* gallium nitride, technetium-for-gallium substitution, charge +2, spin 1, about C3v symmetry, nucleus: Ga with 4 N at 1.94 to 1.95 Å, 5.24 Å from the atom with the most spin: HSE06 ⁶⁹Ga quadrupolar coupling constant C_Q -1.91 MHz, EFG asymmetry (V_xx − V_yy)/V_zz 0.00, Voronoi spin population of the atom 0.000 electrons
* β-gallium oxide, potassium-for-gallium substitution, charge -1, spin 1/2, on the Ga site with 6 O at a mean 2.00 Å, about C1 symmetry, nucleus: Ga with 6 O at 1.93 to 2.08 Å, 3.26 Å from the atom with the most spin: HSE06 (remark: this charge is never the stable one) ⁶⁹Ga quadrupolar coupling constant C_Q 9.86 MHz, EFG asymmetry (V_xx − V_yy)/V_zz 0.14, Voronoi spin population of the atom -0.001 electrons, atomic s spin population ρ_s (PAW sphere) -0.001 electrons, p-orbital spin population in the atom's PAW sphere -0.001 electrons